DFT results

Formula	Symmetry	Case	Theory	Remark	Density of states within about 0.4 eV of the Fermi level [states/eV per atom]
Mo3S4Te4V	Imm2	neutral missing Mo atom (Va_Mo) (4-fold site), 24-atom simulation cell	rVV10	doubtful: it relaxed to a cell whose proportions differ from the given one's by over 8%	0.421